Computed values

Q: What does r2SCAN+rVV10 give for tetragonal CuInS₂(101) covered by tetragonal NbPd₃(001)?
A: The closest atomic contact across the interface is 2.31 Å and the interface dipole (ID) is -0.32 eV.